r2SCAN+rVV10//rev-vdW-DF2 predicts that adsorbed HCOO on the rhodium (111) surface already bearing 1.9 methylcyclopentadienyl groups per square nanometer (lateral cell area: 1.57 nm²) (remark: the same calculation in rev-vdW-DF2 missed its lab check on clean surfaces; the slab's lower magnetic state isn't used) has a formation energy (against H2O(g), CH4(g) and H2(g)) of 1.07 eV.
r2SCAN+rVV10//rev-vdW-DF2 predicts that CCHCC(ads) on RuAl(110) with Al/Ru termination (remark: the same calculation in rev-vdW-DF2 missed its lab check; the slab's lower magnetic state isn't used) has a formation energy (against CH4(g) and H2(g)) of 5.69 eV.
r2SCAN gives interstitial chlorine in amorphous indium gallium zinc oxide (In:Ga:Zn = 1:3:6) (where at net charge -1 it sits as a chloride ion forming a 2.55 Å Cl–In bond plus 2.58 Å and 2.64 Å Cl–Zn bonds, electron chemical potential at the CBM, referred to (1/2)Cl2) (remark: a learned potential made the glass; not checked against measurements; one site in one model) a formation energy (charge -1) of -1.52 eV.
HSE06 predicts that an As vacancy near the heterointerface of Al0.25Ga0.75As grown pseudomorphically on GaAs(001) (7.8 Å into the Al0.25Ga0.75As from interface 2, at a site bonded to 1 Al + 3 Ga, Fermi level at the VBM of GaAs, against grey As) (remark: one site in one model; not converged with the cell's size; not checked against measurements) has a formation energy (charge -2) of 5.61 eV and a formation energy (charge -3) of 6.69 eV.